We ran r2SCAN meta-GGA on an H atom (neighbours In at 1.80 Å (which has 5 O), In at 1.95 Å (5 O); nearest O at 2.52 and 2.75 Å) at an O vacancy holding one H (charge -1; as H on metal; the missing O was bonded to 2 In and 1 Zn; nearest metals In at 2.0 Å, In at 2.1 Å, Zn at 2.7 Å, Zn at 3.5 Å and In at 3.6 Å) in amorphous InGaZnO4 of low density (5.53 g/cm³) (remark: such values missed their lab check, which had only other elements; a learned potential made the glass; it may ionize in a larger cell; metals trap two of the electrons, and in HSE06 such forms are almost never as stable as charge +1) and found that its ²H quadrupole coupling constant C_Q is 0.079 MHz and its electric-field-gradient (EFG) asymmetry η is 0.06.

We ran ωB97M-V//ωB97X-D3(BJ) on the gas-phase dissociative electron attachment e⁻ + SeMe → Se⁻ + CH3 (remark: not checked against measurements) and found that its Eth (thermochemical, 0 K) is 0.71 eV.

When the bound vacancy–hydrogen pair in Re [P63/mmc] (exposed to H2 gas at 1 bar, equilibrium vacancy population, compound formation suppressed) is calculated with r2SCAN+rVV10 on rescaled r2SCAN geometries (remark: not checked against measurements), the log10 of the equilibrium concentration of dissolved H in atoms per host atom at 100 °C is -44.3, the log10 of the equilibrium concentration of dissolved H in atoms per host atom at 400 °C is -26.0 and the log10 of the equilibrium concentration of dissolved H in atoms per host atom at 800 °C is -17.5.

We ran r2SCAN+rVV10 on Ti adatom on a free-standing 1H-WSe2 monolayer with two neighbouring V_Se2 column vacancies, top and bottom Se missing in each (remark: this method missed its lab check) and found that its binding energy at the global-minimum site with respect to the free atom, positive if bound is 5.04 eV, its transition-state energy relative to the isolated atom, for passage through the sheet is -3.79 eV, its lowest-energy-site energy with respect to bulk titanium is -0.16 eV, its energy relative to bulk Ti at the transition state for passing through is 1.09 eV, its ΔE at the most stable site, relative to an adatom on the defect-free sheet is -3.49 eV and its energy relative to an adatom on the pristine sheet at the transition state for passing through is -2.24 eV.

We ran PBEsol ΔSCF on r2SCAN+rVV10 geometries on an N atom (in C12H34HfN4; bonded to H, 2 C and Hf; donating an H bond to O; N-C 1.48 to 1.49 Å, N-Hf 2.41 Å) of reacted Hf(NEtMe)4 (turned into C12H34HfN4 (with H2 from the slab, on O)) on α-cristobalite SiO2(101) slab with single (Q3) silanols at a coverage of 4.9 nm⁻² (coverage = 0.61/nm2) (remark: not checked against measurements; other products may be lower) and found that its ΔBE(N 1s) relative to N bonded to 2 C and 1 Hf in Hf(NEtMe)4(g) is 2.77 eV.

We ran DD-PBE0 on HSE06 geometries on a Mg–vacancy defect pair (Mg_{Hf}–V_{O}) in monoclinic HfO2 (charge +1, spin 1/2, on the O site with 3 Hf at a mean 2.08 Å, about C1 symmetry, nucleus: O with 1 Mg at 2.18 Å and 2 Hf at 2.18 to 2.28 Å, with the most spin) (remark: this charge is never the stable one) and found that its ¹⁷O isotropic hyperfine coupling constant is -42.6 MHz, its ¹⁷O axial hyperfine parameter b with A∥ = a + 2b is -122 MHz, its eQV_zz/h at the ¹⁷O nucleus is -13.9 MHz and its N↑ − N↓ in the atom's Voronoi cell is 0.813 electrons.

We ran harmonic transition-state theory on r2SCAN+rVV10//rev-vdW-DF2 on HCHO(ads) → HCO(ads) + H(ads) on Si-terminated NbSi2(10-12) (remark: the same calculation in rev-vdW-DF2 missed its lab check on barriers; the surface itself rearranges) and found that its log10(kf/s⁻¹) at 200 °C is 1.8, its log10(kf/s⁻¹) at 300 °C is 3.8, its log10(kf/s⁻¹) at 400 °C is 5.2, its log10 of the reverse reaction rate per site in s⁻¹ at unit coverages and 300 °C is 4.9 and its log10 of the reactive sticking probability at 300 °C is 0.0.

We ran HSE06-D3(BJ)//r2SCAN+rVV10 on the reaction P(SiH3)3(g) → P(SiH3)2* + SiH3* (dissociative adsorption) at two bonded surface atoms (bare Si and bare Si) on otherwise H-saturated Si(110) (1.25 nm² surface cell) (remark: not checked against measurements) and found that its E_ads of the unreacted molecule (negative = bound) is -1.54 eV and its E(product) − E(separated reactants) is -2.51 eV.

When the Langmuir–Hinshelwood step MoO2Cl2* + H* → MoO2Cl* + HCl* on the (110) surface of Mo precovered with 5.3 H per nm² (surface cell area 1.12 nm²) is calculated with optB88-vdW//rev-vdW-DF2 (remark: the same calculation in rev-vdW-DF2 missed its lab check on clean surfaces' barriers; only an estimate, as no saddle converged; the clean surface's value is doubtful), the transition-state destabilisation relative to the clean surface, both energies referenced to the gas (positive = less stable) is 0.37 eV.

We ran transition-state theory on RPBE on a single Ru adatom on two layers of pseudomorphic Cu on Ru(0001) (remark: not checked against measurements; the adatom is metastable, as it's lower once it enters or rearranges the surface; the added element's arrangement is assumed; the prefactor is assumed, and may be tenfold off) and found that its rate constant k_hop(25 °C) per path, easiest direction is 2.3e+11 s⁻¹.

We ran optB86b-vdW on r2SCAN geometries on a Mo interstitial (Mo_{i}) in NTi2 [P42/mnm] (remark: not checked against measurements; a lower, disordered structure isn't counted) and found that its impurity formation energy of Mo with μ_Mo = E_bulk(Mo) is 5.67 eV.

When the reaction Rh(CH2CHCH2)2* → Rh(CH2CHCH2)(CH2CHCH)* + H* on Al/Rh-terminated RhAl(110) is calculated with optB88-vdW//rev-vdW-DF2 (remark: the same calculation in rev-vdW-DF2 missed its lab check), the forward activation barrier from the adsorbed reactant is 0.46 eV.

We ran PBE0-D3(BJ) on the gas-phase reaction CH2Br2 → CHBr2 + H and found that its interatomic distance from carbon to the hydrogen atom of the leaving ligand in the reactant is 1.083 Å, its total Mayer-Wiberg bond order to the leaving ligand is 0.92, its relaxed force constant (1/compliance constant) of the scissile bond is 556 N/m, its Bader charge of the leaving ligand in the reactant is 0.09 e and its vertical bond dissociation energy, electronic energy only is 440 kJ mol⁻¹.

We ran transition-state theory on HSE06-D3(BJ)//r2SCAN+rVV10 on trimethylaluminium adsorbed on amorphous Si3N4 with 4.3 NH2 and 4.3 NH per nm² (1.16 nm² cell, gas at 10 Pa) (remark: not checked against measurements; one patch of a glass that a learned potential made; the slab has a lower form) and found that its log10(θ) at adsorption-desorption equilibrium for the intact molecule, 250 °C, reactions ignored is 0.0.

When the reaction Al-O + HF → Al-F + H-O of one molecule with one Al-O bond in amorphous Al2O3 (lowest found in a search over such bonds) is calculated with rev-vdW-DF2 on r2SCAN+rVV10 geometries (remark: the same calculation in r2SCAN+rVV10 missed its lab check on reaction energies; a learned potential made the glass; the search is unsure in glasses with a metal; the attacked bond doesn't fully break), the E(product) − E(empty glass) − E(free molecule) is -1.37 eV.

When SiC (polytype 3C, space group F-43m, dopant Te, Si-site dopant occupancy 3.7%, concentration 1.8×10²¹ cm⁻³) (neutral impurities periodically arranged on sites of -43m symmetry, undoped crystal's r2SCAN cell dimensions, no spin-orbit interaction) is calculated with TASK on r2SCAN geometries (remark: not checked against measurements), the calculated undoped host band gap is 1.990 eV.

We ran transition-state theory on optB88-vdW//r2SCAN+rVV10 on RuO4 adsorbed on a full inhibitor layer of HCOOH (bound by HCOOH → CHO2* + ½ H2; 5.6 per nm²) on clean (100)-oriented TiN surface (cell footprint 1.78 nm², gas pressure set to 10 Pa) (remark: not checked against measurements; its electronic state is in doubt; the adsorbed precursor is ionized, so this holds only at about one per cell; with estimated vibrations) and found that its log10(θ) at adsorption-desorption equilibrium for the intact molecule, 250 °C, reactions ignored is -3.6.

We ran ωB97X-D3(BJ) on the protolytic elimination of HCl from CoCl2 + N2H4 to form Co(NH2NH)Cl in the gas phase and found that its length of the reacting Co–Cl bond in the first reactant is 2.09 Å, its MBO of the reacting Co–Cl bond in reactant 1 is 1.13, its net charge on the Co atom in reactant 1 by Hirshfeld partitioning is 0.44 e, its length of the reacting H–N bond in the second reactant is 1.02 Å and its Mayer bond index for the H-N bond that reacts in the second reactant is 0.99.

We ran r2SCAN meta-GGA on S at the Σ11 (113)[1-10] symmetric tilt grain boundary of fcc Ir (solute replacing Ir at 1.6 Å from the GB plane, coverage of 1 atom per 0.86 nm²) (remark: this method missed its lab check) and found that its E_seg relative to a substitutional site in bulk Ir (negative if bound) is -0.49 eV.

We ran ωB97M-V/SMD//B3LYP-D4 on the TS3 structure on the aqueous-phase pathway for Ge–Si scission of Ge(GeH3)2(OH)-SiH3 (a molecular model of SiGe) by the OH⁻ anion (3 further explicit waters, etchant at 1 mol/L, associative path; at this point: H transfer) and found that its IAO atomic charge at the Ge centre is 0.90 e and its IAO charge q(Si) of the leaving atom is 0.01 e.

When the gas-phase ion-pair formation e⁻ + Ir(EtCp)(cod) → Ir(EtCp)⁻ + cod⁺ + e⁻ (cod: 1,5-cyclooctadiene) is calculated with r2SCAN-D4//ωB97X-D3(BJ) (remark: not checked against measurements), the Eth (thermochemical, 0 K) is 12.35 eV.